Computed values

HSE06 hybrid DFT gives La-for-Hf substitution in a monoclinic HfO$_{2}$(010) stack with TiN(001) electrodes on both sides and 7.5 extra O per nm² (monoclinic HfO$_{2}$ region, 10.8 Å away from the last atomic plane of the electrode at interface 2, bonded to 7×O, 9.4×10¹³ cm⁻²) (remark: one site in one model) a formal charge state of the defect at the electrode's E$_{F}$ of -1 e, an electron transfer to the electrode from the defect (QTAIM/Bader), number of electrons of -0.36, a La–O bond length, the shortest bond of the La atom of 2.240 Å and an atoms-in-molecules (AIM) net charge on the lanthanum atom of 2.18 e.